Formula	Functional	Remark	Result
orthorhombic K2S3 (100)/hexagonal Na3P (10-11) heterointerface	r2SCAN+rVV10 with HSE06 band edges	-	valence band offset Ev(K2S3) − Ev(Na3P) -1.24 eV; conduction band offset Ec(K2S3) − Ec(Na3P) -0.0297 eV
zircon-type ZrSiO4 (100)/cubic GeTe (110) heterointerface	r2SCAN+rVV10 with HSE06 band edges	-	valence band offset Ev(ZrSiO4) − Ev(GeTe) -4.59 eV; conduction band offset Ec(ZrSiO4) − Ec(GeTe) 1.61 eV
hexagonal MoS2 (0001)/monoclinic PbTi3O7 (001) heterointerface	r2SCAN+rVV10 with HSE06 band edges	-	valence band offset Ev(MoS2) − Ev(PbTi3O7) 1.13 eV; conduction band offset Ec(MoS2) − Ec(PbTi3O7) -0.710 eV
rhombohedral RbLaS2 (0001)/hexagonal MoSe2 (0001) heterointerface	r2SCAN+rVV10 with HSE06 band edges	-	valence band offset Ev(RbLaS2) − Ev(MoSe2) 0.692 eV; conduction band offset Ec(RbLaS2) − Ec(MoSe2) 2.72 eV
tetragonal AlInP2 (100) [zincblende (110)]/cubic PbS (100) heterointerface	r2SCAN+rVV10 with HSE06 band edges	-	valence band offset Ev(AlInP2) − Ev(PbS) -0.486 eV; conduction band offset Ec(AlInP2) − Ec(PbS) 1.26 eV
F-43m InP(110) on Pna21 CdP2(100)	r2SCAN+rVV10 with HSE06 band edges	-	valence band offset Ev(InP) − Ev(CdP2) -0.0456 eV; conduction band offset Ec(InP) − Ec(CdP2) -0.781 eV
tetragonal InGaP2 (100) [zincblende (110)]/trigonal HfS2 (0001) heterointerface	r2SCAN+rVV10 with HSE06 band edges	-	valence band offset Ev(InGaP2) − Ev(HfS2) 1.10 eV; conduction band offset Ec(InGaP2) − Ec(HfS2) 1.03 eV
Fm-3m ThO2(110) on Fd-3m Si(100), fit 4	r2SCAN+rVV10 with HSE06 band edges	-	valence band offset Ev(ThO2) − Ev(Si) -3.70 eV; conduction band offset Ec(ThO2) − Ec(Si) 1.21 eV
hexagonal MoTe2 (0001)/hexagonal GaN (10-10) heterointerface	r2SCAN+rVV10 with HSE06 band edges	-	valence band offset Ev(MoTe2) − Ev(GaN) 1.08 eV; conduction band offset Ec(MoTe2) − Ec(GaN) -0.912 eV
rhombohedral Ba3W2O9 (01-12)/cubic PbS (110) heterointerface	r2SCAN+rVV10 with HSE06 band edges	-	valence band offset Ev(Ba3W2O9) − Ev(PbS) -3.02 eV; conduction band offset Ec(Ba3W2O9) − Ec(PbS) 1.46 eV
trigonal SiO2 (01-11)/cubic CdS (110) heterointerface	r2SCAN+rVV10 with HSE06 band edges	-	valence band offset Ev(SiO2) − Ev(CdS) -2.22 eV; conduction band offset Ec(SiO2) − Ec(CdS) 3.53 eV
P4/nmm LaSF(001) on Fd-3m Si(100), fit 4	r2SCAN+rVV10 with HSE06 band edges	-	valence band offset Ev(LaSF) − Ev(Si) -1.93 eV; conduction band offset Ec(LaSF) − Ec(Si) -0.692 eV
pyrochlore Ca2Ta2O7 (110)/fluorite CaF2 (110) heterointerface	r2SCAN+rVV10 with HSE06 band edges	-	valence band offset Ev(Ca2Ta2O7) − Ev(CaF2) 3.62 eV; conduction band offset Ec(Ca2Ta2O7) − Ec(CaF2) -2.16 eV
rhombohedral InF3 (01-12)/cubic GaAs (110) heterointerface	r2SCAN+rVV10 with HSE06 band edges	-	valence band offset Ev(InF3) − Ev(GaAs) -5.27 eV; conduction band offset Ec(InF3) − Ec(GaAs) -0.133 eV
tetragonal SrAu2O4 (110)/tetragonal AlInP2 (100) [zincblende (110)] heterointerface	r2SCAN+rVV10 with HSE06 band edges	-	valence band offset Ev(SrAu2O4) − Ev(AlInP2) -0.903 eV; conduction band offset Ec(SrAu2O4) − Ec(AlInP2) 0.0382 eV
cubic SrO (100)/c-BN (100) heterointerface	r2SCAN+rVV10 with HSE06 band edges	-	valence band offset Ev(SrO) − Ev(BN) -3.17 eV; conduction band offset Ec(SrO) − Ec(BN) -4.19 eV
monoclinic ScAl3N4 (010) [wurtzite (11-20)]/tetragonal SnO2 (101) heterointerface	r2SCAN+rVV10 with HSE06 band edges	-	valence band offset Ev(ScAl3N4) − Ev(SnO2) 0.323 eV; conduction band offset Ec(ScAl3N4) − Ec(SnO2) 2.51 eV
rock-salt LuN (100)/rhombohedral Ga3PO7 (11-20) heterointerface	r2SCAN+rVV10 with HSE06 band edges	-	valence band offset Ev(LuN) − Ev(Ga3PO7) 3.34 eV; conduction band offset Ec(LuN) − Ec(Ga3PO7) -1.06 eV
rhombohedral RbNdO2 (0001)/tetragonal CuGaS2 (101) heterointerface, lattice match 2	r2SCAN+rVV10 with HSE06 band edges	4f levels left out	valence band offset Ev(RbNdO2) − Ev(CuGaS2) 1.31 eV; conduction band offset Ec(RbNdO2) − Ec(CuGaS2) 3.92 eV
Ruddlesden-Popper Ca3Ti2O7 (100)/trigonal Sm2O2S (01-11) heterointerface	r2SCAN+rVV10 with HSE06 band edges	4f levels left out	valence band offset Ev(Ca3Ti2O7) − Ev(Sm2O2S) -0.902 eV; conduction band offset Ec(Ca3Ti2O7) − Ec(Sm2O2S) -0.802 eV
monoclinic AlNbO4 (110)/hexagonal MoTe2 (0001) heterointerface	r2SCAN+rVV10 with HSE06 band edges	-	valence band offset Ev(AlNbO4) − Ev(MoTe2) -2.86 eV; conduction band offset Ec(AlNbO4) − Ec(MoTe2) 1.05 eV
F-43m BN(110) on F-43m SiC(110)	r2SCAN+rVV10 with HSE06 band edges	-	valence band offset Ev(BN) − Ev(SiC) -1.09 eV; conduction band offset Ec(BN) − Ec(SiC) 2.48 eV
cubic PbS (110)/cubic Ge (100) heterointerface, lattice match 4	r2SCAN+rVV10 with HSE06 band edges	-	valence band offset Ev(PbS) − Ev(Ge) -0.338 eV; conduction band offset Ec(PbS) − Ec(Ge) -0.566 eV
cubic MgAl2O4 (111)/rhombohedral Ba3As2O8 (0001) heterointerface	r2SCAN+rVV10 with HSE06 band edges	-	valence band offset Ev(MgAl2O4) − Ev(Ba3As2O8) 1.26 eV; conduction band offset Ec(MgAl2O4) − Ec(Ba3As2O8) 2.26 eV